Simulation summary

ordered Mg0.5Zn0.5S [P-4m2] | DFT-r2SCAN | lattice thermal conductivity in its best direction at 300 K by the Boltzmann equation in r2SCAN: 18.90 W/(m K)
Ca5Al2Sb6 [Pbam], gap: HSE06, wavelength: 365, period: 100, width: 30, height: 100 | Meep, on r2SCAN with the gap of HSE06 | wire-grid extinction ratio at 365 nm: 32.6 dB | wire-grid transmittance at 365 nm: 71 %
ordered InAs0.6P0.4 [C2] | AMSET (on HSE06's bands) | mobility of electrons in the photodiode: 5698.5 cm²/(V s) | mobility of holes in the photodiode: 202.8 cm²/(V s)
Na3VOS3 [R3m] | HSE06+D3 | formation energy: -1.4 eV per atom